First-principles data

P in #64, black-phosphorus-type structure, axes a < c < b, in tension along [001], other stresses relaxed
functional: r2SCAN+rVV10
remark: this method missed its lab check
ideal strength in tension (first peak of the true stress vs. strain curve): 8.47 GPa
ideal strength normalized by Young's modulus: 0.165

CaO in #225, in tension along [110], other stresses relaxed
functional: DFT (PBEsol)
remark: the same calculation in r2SCAN missed its lab check; in r2SCAN an instability sets in before the peak
ideal strength in tension (first peak of the true stress vs. strain curve): 24.5 GPa

SnCu<sub>3</sub> in #59, D0a structure, axes b < c < a, in tension along [100], other stresses relaxed
functional: DFT (PBEsol)
remark: the same calculation in r2SCAN missed its lab check
ideal strength in tension (first peak of the true stress vs. strain curve): 6.16 GPa